Simulation summary

crystal & symmetry & case & functional & remark & result & expt. \\
\hline
Ru & P6$_3$/mmc & decohesion at a (0001) layer of manganese atoms substituting for ruthenium, 3.95 Mn atoms/nm² (1 per 4 primitive surface cells), charge-neutral supercell, cleaved between atomic layers 2.13 Å apart, Mn on the relaxed cleavage surface & r2SCAN & r2SCAN probably overstates the clean faces' magnetism & WF (of the face with Mn) 4.80 eV & - \\
TiN & Fm-3m & (223) surface, unreconstructed, vicinal to Ti-ended (111), second lowest-energy edge termination in PBEsol at midway chemical potentials, whose least coordinated atom is Ti with 3 neighbours, with 0.33 more N atoms per period than the crystal and its terraces would have & RPBE on rescaled PBEsol geometries & not checked against measurements & WF 4.05 eV & TiN (Fm-3m): work function 3.74 eV \\